Computed values

the surface reaction NH₃_ads → NH₂_ads + H_ads on Ir(111) with 2.9 × 10¹⁴ cm⁻² of preadsorbed PF₃ (periodic surface cell of 1.03 square nanometres) was studied in optB88-vdW//rev-vdW-DF2 (remark: the same calculation in rev-vdW-DF2 missed its lab check on clean surfaces' barriers), where its activation barrier from the adsorbed reactant equals 1.37 eV, its reverse activation barrier from the separately adsorbed products equals 0.94 eV and its energy of the transition state less that on the clean surface, both relative to the gas equals -0.02 eV.
CoCl₂(a) → CoCl(a) + Cl(a) on Si-terminated CoSi₂(111) predosed to a coverage of 10.8 H atoms/nm² (periodic surface cell of 1.12 square nanometres) was studied in rev-vdW-DF2 (remark: this method missed its lab check on clean surfaces' barriers), where its activation barrier from the adsorbed reactant equals 1.06 eV, its reverse activation barrier from the separately adsorbed products equals 1.47 eV, its energy of the transition state relative to the gas-phase reactant equals -2.47 eV and its energy of the transition state less that on the clean surface, both relative to the gas equals 0.84 eV.
the reaction SiH2I2* → SiHI2* + H* on Ru/Si-terminated CsCl-type RuSi(110) precovered with 12.3 O per nm² (0.97 nm² cell) was studied in r²SCAN+rVV10//rev-vdW-DF2 (remark: the same calculation in rev-vdW-DF2 missed its lab check on clean surfaces' barriers; the surface itself rearranges; the layer rearranges into a lower form than its reference; it may split as it lands; the layer has a lower arrangement that the search missed; counts from the reactant's rearranged layer; the search may have missed a lower arrangement of the layer; may include a further rebuilding of the surface), where its activation barrier from the adsorbed reactant equals 1.05 eV.
SiH₃N(CH₃)₂* → SiH₂N(CH₃)₂* + H* on Si-terminated tetragonal WSi₂(112) with 14.5 preadsorbed Si atoms/nm² (periodic surface cell of 1.24 square nanometres) was studied in RPBE//rev-vdW-DF2 (remark: the search may have missed a lower arrangement of the layer), where its activation barrier from the adsorbed reactant equals 0.78 eV and its energy of the transition state relative to the gas-phase reactant equals 0.67 eV.
the reaction Al(CH3CH(CH2)CH3)(acac)* → Al(CH3CH(CH2)CH3)* + acac* on Al/Cu-terminated θ-CuAl2(101) (acac: acetylacetonate) was studied in RPBE//rev-vdW-DF2, where its activation barrier from the adsorbed reactant equals 1.01 eV.
the loss of one H atom from adsorbed CH₃CO to the Pt(111) surface, leaving CH₂CO* and H* was studied in rev-vdW-DF2 (remark: this method missed its lab check), where its activation barrier from the adsorbed reactant equals 0.98 eV.
Within rev-vdW-DF2, bond cleavage in SiCl₄* forming SiCl₃* + Cl* on Si-terminated tetragonal MoSi₂(112) after preadsorption of 8.1 Cl atoms nm⁻² (periodic surface cell of 1.24 square nanometres) (remark: this method missed its lab check on clean surfaces' barriers; the surface itself rearranges; the layer has a lower arrangement that the search missed; the saddle has no imaginary mode on a rigid slab; the layer rearranges into a higher form than its reference, and a lower one may exist; may include a further rebuilding of the surface; the saddle is mainly another motion than the bond's breaking) is found to have an activation barrier from the adsorbed reactant of 2.48 eV.
Within r²SCAN+rVV10//rev-vdW-DF2, N₂O* → N₂* + O* on Rh(111) precovered with 9.9 O/nm² (periodic surface cell of 1.01 square nanometres) (remark: the same calculation in rev-vdW-DF2 missed its lab check on clean surfaces' barriers; the barrier may be far too high, as the path may not begin at the reactant's lowest pose; the layer rearranges into a higher form than its reference, and a lower one may exist; the search may have missed a lower arrangement of the layer; the slab's lower magnetic state isn't used) is found to have an activation barrier from the adsorbed reactant of 1.07 eV and an energy of the transition state relative to the gas-phase reactant of 0.76 eV.
Within rev-vdW-DF2, the TaN(101̄1) surface reaction Ta(CH₃)(NH)Cl* → Ta(CH₃)(NH)* + Cl* (ε phase, N-terminated slab) (remark: this method missed its lab check; an earlier saddle may be higher) is found to have an activation barrier from the adsorbed reactant of 0.87 eV.
the reaction AlH(CH3)2* → AlH(CH3)* + CH3* on Al-terminated RuAl(100) precovered with 22.3 Ru per nm² (1.07 nm² cell) was studied in r²SCAN+rVV10//rev-vdW-DF2 (remark: the same calculation in rev-vdW-DF2 missed its lab check on clean surfaces' barriers; a bond is so stretched that an adsorbate may be little more than its pieces; the program warned about an electronic state; an adsorbed state may be short-lived; it may split as it lands; the layer has a lower arrangement that the search missed; the layer is metastable; further bonds break past the saddle), where its activation barrier from the adsorbed reactant equals 0.15 eV.
the surface reaction HCOOH_ads → HCOO_ads + H_ads on Ru(0001) with 2.9 × 10¹⁴ cm⁻² of preadsorbed PF₃ (periodic surface cell of 1.02 square nanometres) was studied in rev-vdW-DF2 (remark: this method missed its lab check on clean surfaces' barriers), where its activation barrier from the adsorbed reactant equals 0.36 eV, its reverse activation barrier from the separately adsorbed products equals 1.35 eV and its energy of the transition state less that on the clean surface, both relative to the gas equals -0.07 eV.
Within RPBE//rev-vdW-DF2, the elementary step (CH₃)₃CNH₂* → CH₃C(CH₂)(CH₃)NH₂* + H* on EtCp-covered Mo(110) (2.3 EtCp nm⁻²) (periodic surface cell of 1.75 square nanometres) (remark: the reactant is unbound in this method, so this means little) is found to have an activation barrier from the adsorbed reactant of 1.18 eV.
TaF₅(a) → TaF₄(a) + F(a) on Al-terminated Al₃Ta(110) predosed to a coverage of 17.2 H atoms/nm² (periodic surface cell of 1.4 square nanometres) was studied in r²SCAN+rVV10//rev-vdW-DF2 (remark: the same calculation in rev-vdW-DF2 missed its lab check on clean surfaces' barriers; the surface itself rearranges; the search may have missed a lower arrangement of the layer; may include a further rebuilding of the surface), where its activation barrier from the adsorbed reactant equals 0.73 eV.
TaF₅(a) → TaF₄(a) + F(a) on Si-terminated TaSi₂(101̄2) predosed to a coverage of 17.7 Ta atoms/nm² (periodic surface cell of 1.53 square nanometres) was studied in rev-vdW-DF2 (remark: this method missed its lab check on clean surfaces' barriers; an adsorbed state may be short-lived; the layer has a lower arrangement that the search missed; the surface itself rearranges; a lower path, on which other bonds change too, may exist), where its activation barrier from the adsorbed reactant equals 0.54 eV.
Within optB88-vdW//rev-vdW-DF2, the reaction cyclo[CH₂CH₂CH₂CH₂CH₂CH₂CHCH]* → cyclo[CH₂CH₂CH₂CHCH₂CH₂CHCH]* + H* on Al/Cu-terminated η2-CuAl(001) (axes b < c < a) (remark: the same calculation in rev-vdW-DF2 missed its lab check) is found to have an activation barrier from the adsorbed reactant of 2.21 eV and an energy of the transition state relative to the gas-phase reactant of 0.68 eV.
Within r²SCAN+rVV10//rev-vdW-DF2, Mo(NH₂)(PF₃)₄_ads → Mo(NH₂)(PF₃)₃_ads + PF₃_ads on Mo₂N(001) (β phase, Mo/N surface termination) (remark: the same calculation in rev-vdW-DF2 missed its lab check; only an estimate, as no saddle converged) is found to have an activation barrier from the adsorbed reactant of 0.16 eV.
Within r²SCAN+rVV10//rev-vdW-DF2, cyclo[CH(CH₃)CH₂CH₂CH₂CH₂]* → cyclo[C(CH₃)CH₂CH₂CH₂CH₂]* + H* on the Si-terminated ZrSi₂(021) surface (axes c < a < b) (remark: the same calculation in rev-vdW-DF2 missed its lab check) is found to have an activation barrier from the adsorbed reactant of 1.01 eV and an energy of the transition state relative to the gas-phase reactant of 0.52 eV.
the reaction Hf(N(CH3)2)3(Cp)* → Hf(N(CH3)2)2(Cp)* + N(CH3)2* on Hf/N-terminated HfN(100) was studied in optB88-vdW//rev-vdW-DF2 (remark: the same calculation in rev-vdW-DF2 missed its lab check; only an estimate, as no saddle converged), where its activation barrier from the adsorbed reactant equals 0.01 eV and its energy of the transition state relative to the gas-phase reactant equals -2.64 eV.
Within optB88-vdW//rev-vdW-DF2, the reaction NiCp(NO)* → Ni(cyclo[CCHCHCHCH])(NO)* + H* on Si-terminated NiSi2(111) precovered with 15.6 Si per nm² (periodic surface cell of 1.15 square nanometres) (remark: the same calculation in rev-vdW-DF2 missed its lab check on clean surfaces' barriers; the surface itself rearranges) is found to have an activation barrier from the adsorbed reactant of 2.08 eV, an energy of the transition state relative to the gas-phase reactant of 0.31 eV and an energy of the transition state less that on the clean surface, both relative to the gas of 0.71 eV.
Within RPBE//rev-vdW-DF2, the reaction CH4* → CH3* + H* on Si-terminated IrSi(011) (axes b < a < c) precovered with 8.9 CH3 per nm² (periodic surface cell of 1.57 square nanometres) (remark: the layer rearranges into a lower form than its reference; the layer has a lower arrangement that the search missed; counts from the reactant's rearranged layer; the top may be too high, as its layer is in a higher form than the reactant's) is found to have an activation barrier from the adsorbed reactant of 2.70 eV.
Within optB88-vdW//rev-vdW-DF2, the reaction RhCl(CO)2* → RhCl(CO)* + CO* on Si-terminated MnP-type RhSi(011) (axes b < a < c) precovered with 7.6 Cl per nm² (periodic surface cell of 1.58 square nanometres) (remark: the same calculation in rev-vdW-DF2 missed its lab check on clean surfaces' barriers; the layer rearranges into a higher form than its reference, and a lower one may exist; an adsorbed state may be short-lived) is found to have an activation barrier from the adsorbed reactant of 0.56 eV.
the reaction Ni(EtCp)2* → Ni(cyclo[C(CHCH3)CHCHCHCH])(EtCp)* + H* on Al/Ni-terminated NiAl(110) precovered with 21.9 Ni per nm² (periodic surface cell of 1.64 square nanometres) was studied in rev-vdW-DF2 (remark: this method missed its lab check on clean surfaces' barriers; the program warned about an electronic state), where its activation barrier from the adsorbed reactant equals 0.63 eV and its energy of the transition state relative to the gas-phase reactant equals -1.77 eV.
Within r²SCAN+rVV10//rev-vdW-DF2, the reaction SiH3Cl* → SiH3* + Cl* on Ni-terminated δ-Ni2Si(100) (axes b < a < c) precovered with 13.4 Si per nm² (1.05 nm² cell) (remark: the same calculation in rev-vdW-DF2 missed its lab check on clean surfaces' barriers) is found to have an activation barrier from the adsorbed reactant of 0.58 eV and an energy of the transition state relative to the gas-phase reactant of 0.18 eV.
Within r²SCAN+rVV10//rev-vdW-DF2, the reaction cyclo[C(CHC)CCHCHCH]* → cyclo[C(CH)CCHCHCH]* + C* on Al-terminated Ni2Al3(10-11) (remark: the same calculation in rev-vdW-DF2 missed its lab check) is found to have an activation barrier from the adsorbed reactant of 1.19 eV.